1. In<sub>3</sub>Al<sub>3</sub>As<sub>4</sub>Sb<sub>2</sub> (No. 8), neutral O interstitial (O<sub>i</sub>), calculated in a cell of 36 atoms: M05 calculated largest spacing between adjacent energy levels near the Fermi level 1.542 eV, calculated energy of the lowest unoccupied state relative to the highest occupied state 1.542 eV